r2SCAN+rVV10 gives ScTa2S6 in C2/m a n(Sc 3d) per atom summed over filled states of 1.7, a n(Ta 5d) per atom summed over filled states of 3.6, a n(S 3p) per atom summed over filled states of 4.5 and an occupied S 3p band center relative to the Fermi level of -3.74 eV.
r2SCAN+rVV10 gives LiPb2InI6 in #146 a n(I 5p) per atom summed over filled states of 5.3 and an occupied I 5p band center relative to the valence band maximum of -2.20 eV.
r2SCAN meta-GGA predicts that YRhCuAu in Pmmm has a n(Y 4d) per atom summed over filled states of 2.2, an occupied Y 4d band center relative to the Fermi level of -3.49 eV, a n(Rh 4d) per atom summed over filled states of 8.5, an occupied Rh 4d band center relative to the Fermi level of -2.45 eV, a n(Cu 3d) per atom summed over filled states of 9.7 and an occupied Cu 3d band center relative to the Fermi level of -3.19 eV.
r2SCAN meta-GGA gives YMnRhGe2 in #119 a n(Y 4d) per atom summed over filled states of 2.1, an occupied Y 4d band center relative to the Fermi level of -2.69 eV, a n(Mn 3d) per atom summed over filled states of 5.6, an occupied Mn 3d band center relative to the Fermi level of -3.06 eV, a n(Rh 4d) per atom summed over filled states of 8.4 and an occupied Rh 4d band center relative to the Fermi level of -2.87 eV.